Calculated properties

| compound | space group | method | B$_0$ [GPa] |
|---|---|---|---|
| WMoFe2 | R3m | PBEsol | 289 |